DFT results

* La8Ga16O35Se (C2, monoclinic): r2SCANh calculated band gap in the presence of spin-orbit coupling 3.90 eV, theoretical density 5.91 g/cm3, energy relative to competing phases 83 meV atom⁻¹
* Mg16Cd7Sb2Te23 (P1): HSEsol calculated band gap in the presence of spin-orbit coupling 1.66 eV, theoretical density 4.52 g/cm3, energy relative to competing phases 49 meV atom⁻¹
* Cd27Be6Ga2S35 (P1): r2SCANh calculated band gap in the presence of spin-orbit coupling 1.34 eV, theoretical density 4.53 g/cm3, energy relative to competing phases 50 meV atom⁻¹
* Ti15Sn4WO40 (P1, triclinic): r2SCANh calculated band gap in the presence of spin-orbit coupling 0.96 eV, theoretical density 5.20 g/cm3, energy relative to competing phases 38 meV atom⁻¹
* Ga15RhSn8O40 (P1, triclinic): r2SCANh calculated band gap in the presence of spin-orbit coupling 2.34 eV, theoretical density 5.95 g/cm3, energy relative to competing phases 89 meV atom⁻¹
* Mg8Be8PbSn15P32 (P-4, tetragonal): r2SCANh calculated band gap in the presence of spin-orbit coupling 1.91 eV, energy relative to competing phases 44 meV atom⁻¹
* Ga7Ti8IrO28 (P1, triclinic): HSE06 calculated band gap in the presence of spin-orbit coupling 2.86 eV, theoretical density 4.56 g/cm3, energy relative to competing phases 108 meV atom⁻¹
* Cs7AuSn8I8O48 (C2, monoclinic): r²SCAN calculated band gap in the presence of spin-orbit coupling 1.98 eV
* Mg6CdZnO8 (Fm-3m, cubic): HSE06 calculated band gap in the presence of spin-orbit coupling 3.48 eV, theoretical density 4.72 g/cm3, energy relative to competing phases 74 meV atom⁻¹
* Gd24Ga8O47 (Pm, monoclinic): HSE06 calculated band gap in the presence of spin-orbit coupling 3.56 eV
* Cs4Sb4TeS7 (P-1): HSE06 calculated band gap in the presence of spin-orbit coupling 2.31 eV
* NaLi5Ga7AlSb2Te12 (P1): HSE06 calculated band gap in the presence of spin-orbit coupling 1.76 eV
* K8Na3GaAl4F24 (Pm-3m, cubic): HSE06 calculated band gap in the presence of spin-orbit coupling 5.42 eV
* Y23AgAl8O48 (P1, triclinic): HSE06 calculated band gap in the presence of spin-orbit coupling 2.15 eV
* Na6HfSn2S9 (C2/m, monoclinic): HSE06 calculated band gap in the presence of spin-orbit coupling 2.61 eV
* K40Cu7SbO16Se8 (Fmm2, orthorhombic): HSEsol calculated band gap in the presence of spin-orbit coupling 1.63 eV, theoretical density 2.62 g/cm3, energy relative to competing phases 18 meV atom⁻¹